First-principles data

| Formula | Space group | Case | Functional | Remark | Result |
|---|---|---|---|---|---|
| Rh | Fm$\bar{3}$m | close-packed A-step edge (square microfacet) on the (111) face, 7-fold coordinated Rh atom (neighbors within 3.20 Å) on the stepped (557) surface with 13.1 Å wide terraces and unreconstructed single-layer steps | PBEsol | - | displacement u$_{⊥}$ from the bulk lattice site (normal to the vicinal plane, positive outwards) -0.12 Å; average relative bond-length change Δd/d$_{bulk}$ -1.8 %; occupied d-band center relative to the Fermi level -2.30 eV |
| tetragonal ZrO$_{2}$ | - | vanadium dopant on a zirconium site | r2SCAN | - | Bader charge of the V atom in charge state +1 2.33 e; Bader charge of the V atom in charge state 0 2.17 e; Bader charge of the V atom in charge state -1 1.94 e; Bader charge of the V atom in charge state -2 1.56 e |
| HfZrO4 | Pc | Mg migration by the interstitial mechanism, an ordered alloy, path: the lowest for long-range travel along one line, charge +2 | r2SCAN | a rival form or path lies close; it may have changed its form; not checked against measurements | migration barrier E$_{m}$ (ε$_{biaxial}$ = -2%, (001) plane) 2.343 eV |
| a free-standing (010) film of 5 cation layers cut from polar orthorhombic (Pmn21) HfO2 | - | indexed on a 3.4 × 5.1 × 3.8 Å cell, bare | one-shot HSE06 on r2SCAN+rVV10 orbitals and geometries | not checked against measurements; the k-mesh can miss a band edge | electron affinity E$_{ea}$ of the termination with the higher vacuum energy, using the bulk conduction band edge 3.14 eV; E$_{ea}$ relative to the bulk conduction-band edge (face with the lower vacuum energy) 2.48 eV |
| a-InGaZnO$_{4}$ cooled at a rate of 270 × 10¹² K/s | - | O atom (bonded to 1 Ga and 3 Zn at 1.83 to 2.24 Å), non-defective cell, melt-quench realization 3 | r2SCAN with semicore states | such values missed their lab check; a learned potential made the glass | C_Q(¹⁷O) -3.10 MHz |
| short-circuited capacitor of tetragonal P4mm KNbO$_{3}$(001) with TiC(001) electrodes | - | 16 cation planes thick, ending in NbO2 below and KO above, rock-salt TiC strained to fit the film, abrupt single-domain model, polarized away from the top interface | r2SCAN+rVV10 | not checked against measurements | avg. out-of-plane polar cation–anion offset (bulk) 0.14 Å |
| wurtzite GaN with Ca on 12.5% of the cation sites and Hf on 12.5% of the cation sites | - | stress-free, one quasi-random Ga36Ca6Hf6N48 cell, uniform polarization reversal through the layered hexagonal structure | PBEsol | the same calculation in r2SCAN+rVV10 missed its lab check; real films switch at far lower fields | intrinsic E$_{c}$ from the steepest slope of the path (forward) 22.7 MV/cm; intrinsic coercive field from the maximum slope of the switching path, backward 22.9 MV/cm |
| amorphous In-Ga-Zn oxide (In:Ga:Zn = 5:1:6) | - | Zn atom (neighbours O at 1.88, 1.90 and 1.92 Å; nearest metal Zn at 3.00 Å; 2.13 Å from the defect) at an O vacancy (charge +1; the missing O was bonded to 1 In, 1 Ga and 1 Zn; nearest metals Ga at 1.8 Å, Zn at 2.1 Å, In at 2.4 Å, Zn at 3.3 Å and Zn at 3.8 Å) | HSE06 on r2SCAN geometries | not checked against measurements; a learned potential made the glass; it may ionize in a larger cell; the isotropic part lacks core polarization; this form is never the stable one in HSE06 | isotropic ⁶⁷Zn hyperfine coupling constant 20.6 MHz; ⁶⁷Zn hyperfine principal value (smallest in magnitude) 17.1 MHz; ⁶⁷Zn hyperfine principal value (intermediate in magnitude) 17.9 MHz; largest-magnitude principal value of the ⁶⁷Zn hyperfine tensor 26.9 MHz |
| the reaction CH3C(C)(CH2)NH2* → CH3C(CH2)NH2* + C* on Mo/N-terminated β-Mo2N(001) | - | - | harmonic transition-state theory on rev-vdW-DF2 | this method missed its lab check on barriers | log₁₀ of the forward rate constant k$_{f}$ (s⁻¹) at 200 °C 5.9; log₁₀ of the forward rate constant k$_{f}$ (s⁻¹) at 300 °C 7.2; log₁₀ of the forward rate constant k$_{f}$ (s⁻¹) at 400 °C 8.2; log10 of the reverse rate coefficient in s⁻¹ per surface site at 300 °C, for unit coverages of the reacting species 1.7 |
| the reaction Si2H6* → SiH3SiH2* + H* on Ru(0001) precovered with 11.8 Si per nm² | - | 1.02 nm² cell | harmonic transition-state theory on RPBE//rev-vdW-DF2 | the layer has a lower arrangement that the search missed; the reactant is unbound in this method, so this means little | log₁₀ of the forward rate constant k$_{f}$ (s⁻¹) at 200 °C 9.5; log₁₀ of the forward rate constant k$_{f}$ (s⁻¹) at 300 °C 9.9; log₁₀ of the forward rate constant k$_{f}$ (s⁻¹) at 400 °C 10.2 |
| PF$_{3}$/CoAl(110), Al/Co-terminated surface | - | slab cell with a surface area of 0.91 nm² | rev-vdW-DF2 | - | work function Φ at 4.4 nm⁻² 5.53 eV; Δq$_{Bader}$ per adsorbate (mean, negative for electron gain) at 4.4 nm⁻² -0.14 e; work function Φ at 5.5 nm⁻² 5.52 eV; Δq$_{Bader}$ per adsorbate (mean, negative for electron gain) at 5.5 nm⁻² -0.20 e |
| gaseous TiCpCl3⁺ | - | doublet, cation of: trichloro(cyclopentadienyl)titanium | ωB97X-D3(BJ) | - | q$_{Hirshfeld}$(Ti) 0.40 e; Hirshfeld partial charge on the cyclopentadienyl (Cp) ligand 0.70 e; algebraically smallest Hirshfeld charge of an individual chlorine atom -0.05 e; maximum Hirshfeld atomic charge q$_{max}$(Cl) 0.00 e; Hirshfeld spin density on Ti 0.04; integrated spin density on the cyclopentadienyl moiety (Hirshfeld partitioning) 0.74 |
| gas-phase reaction Y(allyl)3 → Y(allyl)2 + allyl | - | - | a collision-limit estimate on PBE0-D3(BJ) | not checked against measurements | upper limit of log10 k∞ (k∞ in s⁻¹) at 200 °C -12.5; upper limit of log10 k∞ (k∞ in s⁻¹) at 300 °C -6.8; upper limit of log10 k∞ (k∞ in s⁻¹) at 400 °C -2.9 |
| gas-phase reaction SiMe3(NEt2) + H2O → SiMe3(OH) + HNEt2 | - | - | transition-state theory on PBE0-D3(BJ) | not checked against measurements; the barrier from the reactants' complex may be much higher | lg(k′/s⁻¹) at 200 °C and 100 Pa coreactant partial pressure, pseudo-first-order -7.6; lg(k′/s⁻¹) at 300 °C and 100 Pa coreactant partial pressure, pseudo-first-order -5.9; lg(k′/s⁻¹) at 400 °C and 100 Pa coreactant partial pressure, pseudo-first-order -4.8 |
| clean (110) surface of tungsten | - | reaction HfCp(NMe2)3 → C11H22HfN3* + H* (by C-H scission; HfCp(NMe2)3 = (cyclopentadienyl)tris(dimethylamido)hafnium) at a full inhibitor layer of acetylacetone (enol) (bound by Hacac → C5H7O2* + ½ H2; 2.7 per nm²), less one molecule per cell,, surface cell area 1.48 nm², p = 10 Pa | transition-state theory on rev-vdW-DF2//r2SCAN+rVV10 | not checked against measurements; assumes that the H is carried off; with estimated vibrations | base-10 logarithm of the per-site net rate in s⁻¹ at 150 °C, assuming no competing reactions 0.0; base-10 logarithm of the per-site net rate in s⁻¹ at 250 °C, assuming no competing reactions 1.1; base-10 logarithm of the per-site net rate in s⁻¹ at 350 °C, assuming no competing reactions -0.2 |
| clean Si(001)-2×1 with one P atom at the nearest top-layer site of the same type, not bonded to the site | - | reaction SiH3CH3(g) → SiH2CH3* + H* (dissociative adsorption) at the two atoms of one dimer (bare Si and bare Si), in-plane supercell area 2.36 nm² | HSE06-D3(BJ)//r2SCAN+rVV10 | not checked against measurements | E$_{ads}$ of the unreacted molecule (negative = bound) -0.74 eV; reaction energy with the separated reactants as the zero of energy, to the product -2.48 eV |